Relaxed structures from a DFT study of interstitial Li at the As core of the 90° Shockley partial in GaAs (F-43m)

They can include metastable forms and reference structures, such as a clean host or a free molecule. Learned potentials proposed many of the starting structures, and made any amorphous part.

The defect in the dipole's cell (As288Ga288Li, charge -1), relaxed in r2SCAN:
577
Lattice="19.6274 -19.6999 0.0151 21.968 19.6999 -0.0305 0 0 16.0337" pbc="T T T"
Ga 22.72 -15.992 0.012
As 15.677 -13.531 0.01
As 22.622 -13.535 0.011
Ga 17.998 -12.709 0.013
Ga 24.903 -12.672 0.006
As 10.972 -10.264 0.019
As 17.964 -10.25 0.012
As 24.877 -10.23 0.007
Ga 20.284 -9.434 0.012
As 20.315 -6.978 0.016
As 27.2 -6.982 0.011
Ga 22.631 -6.153 0.014
Ga 29.504 -6.19 0.028
Ga 8.592 -6.114 0.018
Ga 15.696 -6.143 0.006
As 8.501 -3.657 0.019
As 15.821 -3.686 0.003
As 22.738 -3.698 0.021
As 29.553 -3.743 0.031
Ga 3.812 -2.863 0.013
Ga 18.18 -2.871 0.011
Ga 25.051 -2.864 0.014
As 18.513 -0.427 0.012
As 25.332 -0.416 0.021
Ga 1.12 0.418 0.023
Ga 20.831 0.42 0.003
As 28.121 2.826 0.011
As 35.446 2.821 0.005
As 21.133 2.869 0.008
As 14.354 3.003 -0.002
Ga 16.637 3.75 0.008
Ga 23.467 3.703 0.009
Ga 37.754 3.712 -0.015
As 30.584 6.08 0.023
As 16.708 6.185 0.009
As 23.576 6.16 0.006
Ga 32.922 6.941 -0.007
Ga 19.001 6.991 0.003
Ga 25.905 6.977 0.011
As 12.13 9.422 -0.012
As 19.022 9.437 0.002
As 25.943 9.438 0.001
Ga 14.427 10.214 0.021
Ga 21.318 10.264 -0.005
Ga 28.268 10.263 0.009
As 21.281 12.719 -0.013
As 28.244 12.728 -0.007
Ga 16.692 13.462 -0.011
Ga 23.583 13.544 -0.014
As 23.477 15.999 -0.025
Ga 18.86 16.795 -0.018
As 3.458 -0.411 0.08
Ga 7.907 0.403 0.06
Ga 30.532 3.579 0.073
As 14.404 12.652 0.051
Ga 31.865 -3.021 0.178
Ga 13.879 0.621 0.278
As 32.402 -0.631 0.666
Ga 11.636 0.614 1.309
As 34.701 -0.62 1.729
Ga 12.173 -6.05 1.946
As 12.235 -3.568 1.857
As 10.964 2.936 1.901
As 16.986 -16.816 2.009
Ga 19.287 -15.982 2.016
As 19.169 -13.53 2.014
As 26.043 -13.501 1.994
Ga 14.463 -12.748 2.014
Ga 21.475 -12.711 2.014
As 14.459 -10.265 2.01
As 21.437 -10.257 2.013
As 28.303 -10.252 1.996
Ga 30.614 -9.503 2.007
Ga 9.811 -9.391 2.026
Ga 16.795 -9.435 2.018
Ga 23.739 -9.427 2.015
As 30.605 -7.079 2.014
As 16.831 -6.967 2.026
As 23.765 -6.977 2.016
As 9.824 -6.898 2.016
Ga 19.168 -6.155 2.022
Ga 26.071 -6.165 2.012
As 5.026 -3.666 2.026
As 19.287 -3.696 2.032
As 26.155 -3.712 2.012
Ga 35.105 -3.034 1.993
Ga 21.621 -2.861 2.024
Ga 28.46 -2.915 2.024
Ga 14.677 -2.809 1.987
As 28.706 -0.456 1.957
As 21.897 -0.409 2.033
Ga 17.487 0.409 2.044
Ga 24.226 0.434 2.009
Ga 39.319 0.435 1.986
As 4.236 2.875 2.002
As 17.71 2.865 2.012
As 24.608 2.876 2.018
Ga 34.141 3.569 1.997
Ga 20.013 3.696 2.016
Ga 26.984 3.68 2.023
Ga 6.489 3.758 1.964
Ga 13.207 3.824 1.975
As 27.072 6.147 2.016
As 34.091 6.071 1.99
As 13.265 6.243 2.006
As 20.123 6.152 2.009
Ga 29.425 6.939 2.033
Ga 8.701 7.018 1.952
Ga 15.571 6.985 2.012
Ga 22.431 6.987 2.01
As 15.58 9.419 2.019
As 22.469 9.445 2.003
As 29.457 9.429 2.01
Ga 17.871 10.237 2.008
Ga 24.783 10.273 2.004
As 17.837 12.682 2.002
As 24.761 12.734 1.995
Ga 20.12 13.52 1.995
Ga 27.077 13.573 2
As 20.018 15.972 1.982
Ga 22.295 16.814 1.981
As 21.993 19.273 1.993
Ga 32.892 -6.302 2.101
Ga 7.345 -2.788 2.066
As 15.198 -0.399 2.069
Ga 4.654 0.427 2.068
As 31.688 2.759 2.113
As 32.854 -3.875 2.205
As 7.036 -0.334 2.207
Ga 30.976 0.383 2.382
As 11.747 -0.359 3.638
Ga 35.713 0.409 3.839
Ga 11.187 -2.748 3.917
As 38.098 -0.429 3.903
Ga 27.634 0.393 3.949
Ga 9.853 3.807 3.931
As 9.842 6.238 3.949
As 20.441 -16.822 4.019
Ga 22.731 -15.991 4.024
As 15.673 -13.543 4.013
As 22.617 -13.541 4.019
Ga 17.996 -12.717 4.016
Ga 24.908 -12.717 4.014
As 10.976 -10.261 4.024
As 17.968 -10.258 4.017
As 24.863 -10.271 4.016
Ga 27.158 -9.472 4.006
Ga 13.299 -9.388 4.006
Ga 20.287 -9.439 4.018
As 20.323 -6.982 4.02
As 27.154 -7.04 4.015
As 13.317 -6.899 3.987
Ga 29.464 -6.328 4.017
Ga 22.637 -6.151 4.018
Ga 15.674 -6.11 4.028
Ga 8.671 -5.999 4.027
As 29.448 -3.915 4.008
As 36.243 -3.77 4.013
As 22.751 -3.697 4.02
As 15.766 -3.644 4.041
As 8.698 -3.492 4.033
Ga 3.789 -2.875 4.02
Ga 18.147 -2.851 4.035
Ga 25.065 -2.871 4.015
As 3.457 -0.419 4.024
As 25.323 -0.418 4.01
Ga 1.145 0.425 4.003
As 28.133 2.826 4.04
As 14.278 2.872 3.965
As 21.138 2.873 4.023
As 35.415 2.853 3.977
As 7.57 3.002 3.995
Ga 16.576 3.68 4.01
Ga 23.469 3.711 4.019
Ga 37.751 3.698 3.971
As 16.678 6.133 4.013
As 23.586 6.171 4.014
Ga 32.931 6.944 4.003
Ga 12.134 7.021 4.01
Ga 18.977 6.958 4.013
Ga 25.916 6.997 4.014
As 12.127 9.446 4.015
As 19.011 9.41 4.008
As 25.964 9.465 4.006
Ga 14.439 10.19 4.033
Ga 21.307 10.248 4.008
Ga 28.296 10.305 4.005
As 21.275 12.703 3.999
As 28.304 12.789 3.997
Ga 16.691 13.48 4.009
Ga 23.575 13.531 3.997
As 23.463 15.986 3.988
Ga 18.857 16.817 3.971
As 18.486 -0.407 4.101
Ga 14.044 0.398 4.056
Ga 20.823 0.423 4.064
Ga 30.557 3.606 4.111
As 30.587 6.096 4.061
As 14.426 12.616 4.061
Ga 31.666 -3.05 4.205
Ga 8.071 0.614 4.294
As 31.138 -0.644 4.704
Ga 10.307 0.604 5.335
As 28.866 -0.615 5.803
As 34.807 -0.479 5.874
Ga 39.256 0.418 5.926
As 10.936 2.928 5.913
As 16.958 -16.825 6.011
Ga 19.269 -15.996 6.02
As 19.158 -13.54 6.024
As 26.041 -13.499 6.032
Ga 14.505 -12.702 6.017
Ga 21.467 -12.72 6.025
As 21.429 -10.264 6.025
As 28.306 -10.254 6.01
As 14.482 -10.233 6.007
Ga 30.608 -9.476 6.036
Ga 9.813 -9.39 6.027
Ga 16.813 -9.422 6.02
Ga 23.731 -9.438 6.019
As 16.851 -6.963 6.017
As 23.754 -6.989 6.024
As 30.601 -7.048 6.044
As 9.824 -6.899 6.029
Ga 19.185 -6.151 6.024
Ga 26.06 -6.194 6.023
Ga 12.17 -6.051 6.011
As 5.002 -3.697 6.016
As 19.311 -3.696 6.023
As 26.125 -3.748 6.027
As 12.222 -3.564 6.011
Ga 28.428 -3.019 5.999
Ga 21.647 -2.863 6.028
Ga 35.081 -2.945 5.994
Ga 7.307 -2.809 6.017
As 21.97 -0.415 6.041
Ga 24.291 0.437 6.031
As 4.232 2.881 6.018
As 17.686 2.865 6.025
As 24.609 2.884 6.026
Ga 13.226 3.718 5.979
Ga 20.004 3.689 6.023
Ga 26.967 3.698 6.015
Ga 34.231 3.687 6.019
Ga 6.496 3.761 6.024
As 20.117 6.148 6.02
As 13.251 6.168 6
As 27.07 6.162 6.021
As 34.151 6.153 6.002
Ga 8.706 7.009 5.971
Ga 15.553 6.951 6.018
Ga 22.428 6.978 6.018
Ga 29.412 6.981 6.034
As 15.577 9.389 6.029
As 22.466 9.436 6.013
As 29.451 9.457 6.016
Ga 17.868 10.22 6.011
Ga 24.781 10.258 6.012
As 17.843 12.665 6.002
As 24.751 12.717 6.002
Ga 20.118 13.529 5.998
Ga 27.065 13.549 5.996
As 20.012 15.987 5.981
Ga 22.292 16.827 5.987
As 21.984 19.287 5.965
Ga 32.902 -6.298 6.071
As 32.872 -3.869 6.126
Ga 14.631 -2.78 6.067
As 6.754 -0.399 6.1
Ga 4.478 0.418 6.06
Ga 17.301 0.421 6.095
As 31.905 2.823 6.112
As 14.911 -0.329 6.212
Ga 32.569 0.432 6.343
As 10.197 -0.384 7.643
Ga 10.811 -2.772 7.918
Ga 35.926 0.374 7.859
Ga 9.868 3.778 7.933
As 20.428 -16.824 8.028
Ga 22.719 -15.993 8.03
As 15.677 -13.534 8.025
As 22.621 -13.535 8.029
Ga 17.998 -12.71 8.03
Ga 24.903 -12.673 8.023
As 10.978 -10.249 8.035
As 17.968 -10.249 8.029
As 24.876 -10.23 8.025
Ga 13.312 -9.414 8.016
Ga 20.288 -9.431 8.03
Ga 27.18 -9.427 8.014
As 20.324 -6.973 8.033
As 27.2 -6.982 8.029
As 13.352 -6.941 7.994
Ga 29.506 -6.193 8.047
Ga 8.593 -6.114 8.036
Ga 15.701 -6.138 8.024
Ga 22.643 -6.148 8.033
As 36.234 -3.793 7.984
As 8.501 -3.657 8.037
As 15.826 -3.682 8.021
As 22.764 -3.689 8.035
As 29.558 -3.739 8.04
Ga 3.811 -2.863 8.031
Ga 18.186 -2.867 8.031
Ga 25.088 -2.862 8.035
As 18.524 -0.423 8.033
As 25.495 -0.419 7.969
As 38.232 -0.436 7.961
Ga 1.113 0.418 8.037
Ga 20.847 0.42 8.027
Ga 27.891 0.413 7.968
As 35.441 2.818 7.998
As 7.626 2.883 8.005
As 21.138 2.87 8.03
As 28.183 2.856 7.989
As 14.352 3.004 8.017
Ga 23.472 3.705 8.031
Ga 37.749 3.706 7.998
Ga 16.634 3.753 8.028
As 30.596 6.12 8.025
As 9.836 6.212 7.97
As 16.705 6.187 8.029
As 23.578 6.162 8.026
Ga 12.132 6.991 8.002
Ga 18.998 6.994 8.023
Ga 25.91 6.97 8.03
Ga 32.937 6.962 8.008
As 12.126 9.422 8.016
As 19.02 9.439 8.022
As 25.945 9.434 8.021
Ga 14.433 10.189 8.03
Ga 21.317 10.267 8.014
Ga 28.267 10.266 8.023
As 21.28 12.721 8.006
As 28.244 12.729 8.01
Ga 16.689 13.466 7.996
Ga 23.582 13.546 8.005
As 23.476 16.001 7.993
Ga 18.853 16.799 7.986
As 3.453 -0.412 8.096
Ga 7.909 0.402 8.08
Ga 30.582 3.638 8.061
As 14.416 12.617 8.052
Ga 31.879 -3.038 8.183
Ga 13.875 0.623 8.298
As 32.442 -0.639 8.562
Ga 11.635 0.615 9.33
As 34.724 -0.62 9.73
As 12.236 -3.566 9.874
As 10.963 2.937 9.92
As 16.977 -16.82 10.023
Ga 19.28 -15.984 10.033
As 19.167 -13.531 10.032
As 26.043 -13.498 10.012
Ga 14.468 -12.746 10.03
Ga 21.474 -12.71 10.032
As 14.464 -10.262 10.027
As 21.441 -10.255 10.032
As 28.301 -10.247 10.016
Ga 30.605 -9.484 10.032
Ga 9.815 -9.389 10.044
Ga 16.799 -9.432 10.035
Ga 23.743 -9.422 10.034
As 30.597 -7.057 10.046
As 16.838 -6.964 10.042
As 23.775 -6.971 10.036
As 9.826 -6.896 10.034
Ga 19.176 -6.151 10.039
Ga 26.082 -6.154 10.034
Ga 12.175 -6.048 9.963
As 5.024 -3.667 10.044
As 19.304 -3.691 10.046
As 26.183 -3.699 10.039
Ga 35.098 -3.04 9.999
Ga 21.644 -2.857 10.038
Ga 14.678 -2.808 10.004
As 21.968 -0.409 10.025
Ga 24.332 0.422 9.989
Ga 39.284 0.426 9.985
As 4.235 2.876 10.019
As 17.71 2.869 10.031
As 24.64 2.87 10.026
Ga 27.023 3.648 10.033
Ga 34.143 3.566 9.998
Ga 20.014 3.699 10.033
Ga 6.489 3.76 9.982
Ga 13.205 3.825 9.994
As 27.087 6.126 10.029
As 34.1 6.072 10.001
As 13.265 6.244 10.026
As 20.123 6.155 10.027
Ga 8.7 7.022 9.971
Ga 15.57 6.988 10.033
Ga 22.431 6.988 10.028
Ga 29.427 6.953 10.036
As 15.578 9.421 10.043
As 22.469 9.446 10.021
As 29.458 9.438 10.026
Ga 17.866 10.244 10.025
Ga 24.783 10.273 10.021
As 17.83 12.691 10.017
As 24.759 12.734 10.013
Ga 20.114 13.526 10.009
Ga 27.076 13.572 10.018
As 20.007 15.977 9.993
Ga 22.285 16.817 9.994
As 21.969 19.275 9.998
Ga 32.903 -6.336 10.087
Ga 28.497 -2.904 10.054
Ga 7.344 -2.788 10.084
As 15.199 -0.398 10.084
As 28.782 -0.447 10.052
Ga 4.65 0.427 10.085
Ga 17.487 0.411 10.059
As 31.695 2.788 10.089
As 32.873 -3.934 10.181
As 7.033 -0.334 10.224
Ga 31.084 0.372 10.27
As 11.747 -0.359 11.656
Ga 11.187 -2.748 11.934
As 38.106 -0.428 11.932
Ga 35.697 0.374 11.867
Ga 9.853 3.81 11.948
As 20.438 -16.82 12.035
Ga 22.73 -15.987 12.041
As 15.668 -13.553 12.03
As 22.621 -13.535 12.036
Ga 17.991 -12.722 12.034
Ga 24.912 -12.704 12.031
As 10.981 -10.261 12.043
As 17.967 -10.262 12.034
As 24.875 -10.254 12.034
Ga 13.303 -9.387 12.023
Ga 20.287 -9.44 12.035
Ga 27.171 -9.438 12.026
As 20.326 -6.983 12.037
As 27.183 -6.999 12.039
As 13.32 -6.898 12.003
Ga 22.64 -6.15 12.038
Ga 29.486 -6.221 12.048
Ga 15.676 -6.109 12.043
Ga 8.67 -6.001 12.045
As 36.235 -3.759 12.033
As 22.761 -3.697 12.038
Ga 3.783 -2.874 12.035
Ga 25.081 -2.875 12.048
Ga 18.153 -2.85 12.045
As 3.446 -0.419 12.036
As 25.345 -0.425 12.031
Ga 1.129 0.424 12.012
As 35.4 2.827 11.986
As 14.278 2.872 11.981
As 21.149 2.871 12.032
As 7.57 3.004 12.011
Ga 16.575 3.684 12.027
Ga 23.484 3.7 12.031
Ga 37.736 3.684 11.989
As 16.677 6.138 12.034
As 9.843 6.241 11.966
As 23.592 6.163 12.026
Ga 32.953 6.946 12.019
Ga 12.133 7.028 12.027
Ga 18.976 6.962 12.029
Ga 25.922 6.986 12.025
As 19.008 9.415 12.024
As 12.126 9.454 12.032
As 25.966 9.457 12.019
Ga 21.305 10.252 12.024
Ga 28.296 10.302 12.025
As 21.27 12.707 12.015
As 28.304 12.787 12.015
Ga 16.683 13.493 12.026
Ga 23.57 13.534 12.013
As 23.456 15.988 12.002
Ga 18.852 16.822 11.989
As 29.509 -3.79 12.069
As 15.77 -3.643 12.054
As 8.697 -3.493 12.05
As 32.274 -0.609 12.123
As 18.504 -0.407 12.102
Ga 27.678 0.316 12.133
Ga 14.045 0.398 12.071
Ga 20.85 0.42 12.052
As 28.162 2.804 12.075
Ga 30.581 3.683 12.088
As 30.595 6.14 12.077
Ga 14.437 10.205 12.055
As 14.419 12.63 12.082
Ga 31.767 -2.959 12.152
Ga 8.07 0.615 12.31
Li 30.386 0.983 12.94
Ga 10.306 0.605 13.35
Ga 39.263 0.414 13.949
As 10.936 2.929 13.929
As 16.953 -16.829 14.03
Ga 19.265 -15.997 14.037
As 19.158 -13.54 14.04
As 26.044 -13.494 14.048
Ga 14.495 -12.718 14.034
Ga 21.467 -12.718 14.041
As 21.432 -10.262 14.042
As 14.475 -10.246 14.024
As 28.31 -10.244 14.026
Ga 30.609 -9.456 14.048
Ga 9.813 -9.395 14.047
Ga 16.808 -9.43 14.036
Ga 23.734 -9.43 14.036
As 16.846 -6.969 14.033
As 23.761 -6.981 14.044
As 9.824 -6.903 14.046
Ga 19.18 -6.155 14.038
Ga 26.066 -6.168 14.044
Ga 12.17 -6.053 14.027
As 4.999 -3.697 14.03
As 19.304 -3.7 14.036
As 12.223 -3.565 14.026
Ga 21.64 -2.867 14.04
Ga 35.098 -2.936 14.037
Ga 7.305 -2.809 14.032
As 34.927 -0.468 14.001
As 21.951 -0.419 14.047
Ga 24.265 0.431 14.043
As 4.232 2.882 14.033
As 17.689 2.863 14.037
As 24.616 2.877 14.04
Ga 34.235 3.644 14.032
Ga 13.227 3.719 13.994
Ga 20.007 3.685 14.032
Ga 26.981 3.694 14.05
Ga 6.496 3.765 14.04
As 20.119 6.145 14.032
As 34.14 6.12 14.026
As 13.253 6.168 14.013
As 27.068 6.158 14.038
Ga 8.708 7.017 13.986
Ga 15.552 6.961 14.038
Ga 22.431 6.975 14.029
As 22.466 9.434 14.025
As 29.452 9.451 14.038
Ga 17.866 10.225 14.028
Ga 24.78 10.257 14.023
As 17.837 12.67 14.019
As 24.75 12.717 14.015
Ga 20.114 13.531 14.016
Ga 27.064 13.549 14.013
As 20.007 15.987 14
Ga 22.288 16.827 14.005
As 21.989 19.288 13.987
As 30.606 -7.025 14.058
Ga 32.902 -6.254 14.095
As 32.87 -3.824 14.142
As 26.152 -3.726 14.06
Ga 28.44 -2.89 14.059
Ga 14.633 -2.781 14.081
As 28.872 -0.523 14.094
As 6.751 -0.398 14.114
Ga 4.473 0.419 14.072
Ga 17.31 0.419 14.099
As 31.88 2.788 14.149
Ga 29.407 6.973 14.072
As 15.573 9.402 14.054
As 14.917 -0.33 14.223
Ga 32.612 0.331 14.36
As 10.196 -0.385 15.657
Ga 10.811 -2.773 15.933
Ga 9.869 3.779 15.948
As 20.43 -16.824 16.043
Ga 13.305 -9.423 16.032
Ga 27.18 -9.426 16.03
As 13.347 -6.948 16.01
As 36.241 -3.8 16.019
As 38.282 -0.438 16.01
Ga 27.665 0.382 15.951
Ga 36 0.396 15.961
As 7.627 2.884 16.02
As 9.838 6.213 15.984
Ga 12.135 6.991 16.013
